SrInAlO₄ (space group P2₁2₁2₁) was studied in r2SCAN, where its formation energy equals -2.7 eV per atom.
Li₂Ti₃VN₆ (space group C2/m) (double counting: following, bands: pbesol, kelvin: 600) was studied in PBEsol+DMFT at 600 K, paramagnetic, where its paramagnet's gap by DMFT equals 0.0 eV, its mass enhancement by DMFT equals 1.19, its electronic heat capacity coefficient γ by DMFT, per formula unit equals 8.0 mJ/(mol K²), its paramagnet's largest lasting local moment along one axis by DMFT equals 0.24 μB and its largest instantaneous local moment along one axis by DMFT equals 1.62 μB.